Calculated properties

| crystal | case | functional | remark | k_ion (Maxwellian electrons, k_BT = 2 eV) [m³/s] | k_ion (Maxwellian electrons, k_BT = 3 eV) [m³/s] | k_ion (Maxwellian electrons, k_BT = 5 eV) [m³/s] | k_ion (Maxwellian electrons, k_BT = 10 eV) [m³/s] |
|---|---|---|---|---|---|---|---|
| gaseous As4 | name: tetraarsenic | binary-encounter-Bethe (BEB) theory on Hartree-Fock orbitals with an ωB97M-V threshold | not checked against measurements | 1.4e-15 | 8.9e-15 | 4.3e-14 | 1.7e-13 |
| gaseous Pt(OH) | name: hydroxoplatinum | binary-encounter-Bethe (BEB) theory on Hartree-Fock orbitals with an ωB97M-V threshold | not checked against measurements; Hartree-Fock's electronic state may differ from DFT's | 2.4e-16 | 1.9e-15 | 1.2e-14 | 5.8e-14 |
| gaseous MoHF4 | name: tetrafluorohydridomolybdenum | binary-encounter-Bethe (BEB) theory on Hartree-Fock orbitals with an ωB97M-V threshold | not checked against measurements; Hartree-Fock's electronic state may differ from DFT's | 3.1e-17 | 3.6e-16 | 3.6e-15 | 2.9e-14 |
| gaseous WF5(SMe) | name: pentafluoro(methanethiolato)tungsten | binary-encounter-Bethe (BEB) theory on Hartree-Fock orbitals with an ωB97M-V threshold | not checked against measurements; Hartree-Fock's electronic state may differ from DFT's | 1.4e-16 | 1.2e-15 | 9.8e-15 | 6.4e-14 |
| gaseous SnI4 | name: tin tetraiodide | binary-encounter-Bethe (BEB) theory on Hartree-Fock orbitals with an ωB97M-V threshold | not checked against measurements | 1.2e-15 | 8.9e-15 | 5e-14 | 2.2e-13 |
| gaseous Ga(NEt2)3 | name: tris(diethylamido)gallium | binary-encounter-Bethe (BEB) theory on Hartree-Fock orbitals with an ωB97M-V threshold | not checked against measurements | 1.1e-15 | 7.8e-15 | 5e-14 | 2.7e-13 |
| gaseous HfBr(NMe2)2 | name: bromobis(dimethylamido)hafnium | binary-encounter-Bethe (BEB) theory on Hartree-Fock orbitals with an ωB97M-V threshold | not checked against measurements; Hartree-Fock's electronic state may differ from DFT's | 1.5e-15 | 8e-15 | 4e-14 | 1.8e-13 |
| gaseous BCl3(SMe2) | name: trichloro(dimethyl sulfide)boron | binary-encounter-Bethe (BEB) theory on Hartree-Fock orbitals with an ωB97M-V threshold | not checked against measurements | 3.9e-16 | 3.6e-15 | 2.5e-14 | 1.4e-13 |
| gaseous TeH(iPr) | name: hydrido(isopropyl)tellurium | binary-encounter-Bethe (BEB) theory on Hartree-Fock orbitals with an ωB97M-V threshold | not checked against measurements | 8.3e-16 | 4.9e-15 | 2.5e-14 | 1.1e-13 |
| gaseous Hf(vinyl)Cl3 | name: trichloro(vinyl)hafnium | binary-encounter-Bethe (BEB) theory on Hartree-Fock orbitals with an ωB97M-V threshold | not checked against measurements; Hartree-Fock's electronic state may differ from DFT's | 2.6e-16 | 2.6e-15 | 2e-14 | 1.1e-13 |
| gaseous AsH2I | name: iodoarsine | binary-encounter-Bethe (BEB) theory on Hartree-Fock orbitals with an ωB97M-V threshold | not checked against measurements | 5.5e-16 | 3.9e-15 | 2.1e-14 | 9.2e-14 |
| gaseous MgCl(OEt) | name: chloro(ethoxo)magnesium | binary-encounter-Bethe (BEB) theory on Hartree-Fock orbitals with an ωB97M-V threshold | not checked against measurements | 3.2e-16 | 2.7e-15 | 1.8e-14 | 9.1e-14 |
| gaseous PbH3 | name: lead trihydride | binary-encounter-Bethe (BEB) theory on Hartree-Fock orbitals with an ωB97M-V threshold | not checked against measurements; too low, as an outer core shell is left out | 4.3e-16 | 2.7e-15 | 1.4e-14 | 5.6e-14 |
| gaseous Ir(CO)2 | name: dicarbonyliridium | binary-encounter-Bethe (BEB) theory on Hartree-Fock orbitals with an ωB97M-V threshold | not checked against measurements; Hartree-Fock's electronic state may differ from DFT's | 4.4e-16 | 2.9e-15 | 1.6e-14 | 7.8e-14 |
| gaseous Ti(SiCl3)Cl3 | name: trichloro(trichlorosilyl)titanium | binary-encounter-Bethe (BEB) theory on Hartree-Fock orbitals with an ωB97M-V threshold | not checked against measurements; Hartree-Fock's electronic state may differ from DFT's | 2.9e-16 | 3.1e-15 | 2.5e-14 | 1.5e-13 |
| gaseous SiBr(OMe) | name: bromo(methoxo)silicon | binary-encounter-Bethe (BEB) theory on Hartree-Fock orbitals with an ωB97M-V threshold | not checked against measurements | 3.6e-16 | 2.8e-15 | 1.7e-14 | 8.4e-14 |
| gaseous CrS2 | name: chromium disulfide | binary-encounter-Bethe (BEB) theory on Hartree-Fock orbitals with an ωB97M-V threshold | not checked against measurements; its ionization threshold is unsure; Hartree-Fock's electronic state may differ from DFT's; spin-contaminated | 5.4e-16 | 3.8e-15 | 2.1e-14 | 9e-14 |
| gaseous CFCl2 | name: dichlorofluoromethyl radical | binary-encounter-Bethe (BEB) theory on Hartree-Fock orbitals with an ωB97M-V threshold | not checked against measurements | 1.4e-16 | 1.2e-15 | 8.5e-15 | 5e-14 |
| gaseous As(NH2) | name: amidoarsenic | binary-encounter-Bethe (BEB) theory on Hartree-Fock orbitals with an ωB97M-V threshold | not checked against measurements; a ground state's spin is unsure | 5.1e-16 | 2.9e-15 | 1.4e-14 | 5.8e-14 |
| gaseous Au(C2H4) | name: (ethylene)gold | binary-encounter-Bethe (BEB) theory on Hartree-Fock orbitals with an ωB97M-V threshold | not checked against measurements; Hartree-Fock's electronic state may differ from DFT's | 8.9e-16 | 4.5e-15 | 2.1e-14 | 9e-14 |
| gaseous WO2Cl2 | name: dichlorodioxotungsten | binary-encounter-Bethe (BEB) theory on Hartree-Fock orbitals with an ωB97M-V threshold | not checked against measurements; Hartree-Fock's electronic state may differ from DFT's | 1.1e-16 | 1.3e-15 | 1.1e-14 | 6.7e-14 |
| gaseous Ru(OH)3 | name: trihydroxoruthenium | binary-encounter-Bethe (BEB) theory on Hartree-Fock orbitals with an ωB97M-V threshold | not checked against measurements; Hartree-Fock's electronic state may differ from DFT's | 1.5e-16 | 1.3e-15 | 9.6e-15 | 5.6e-14 |
| gaseous V(iPr)Cl3 | name: trichloro(isopropyl)vanadium | binary-encounter-Bethe (BEB) theory on Hartree-Fock orbitals with an ωB97M-V threshold | not checked against measurements; Hartree-Fock's electronic state may differ from DFT's | 5.6e-16 | 4.2e-15 | 2.7e-14 | 1.4e-13 |
| gaseous Sn(OMe)4 | name: tetramethoxotin | binary-encounter-Bethe (BEB) theory on Hartree-Fock orbitals with an ωB97M-V threshold | not checked against measurements | 3.2e-16 | 2.9e-15 | 2.1e-14 | 1.2e-13 |